Cd6MgSeTe6 (Cm) was studied in GGA-PBEsol, where its electron effective mass m* equals 0.06 m_e.

Al4In7GaN12 (P3m1) was studied in vdW-DF-cx, where its electron effective mass m* equals 0.09 m_e.

Within r²SCAN, rhombohedral LiTaO3 (R-3c) (at p = 16 GPa) is found to have an electron effective mass m* of 0.69 m_e.

HgB2TiO6 (R-3) was studied in GGA-PBEsol, where its electron effective mass m* equals 1.02 m_e.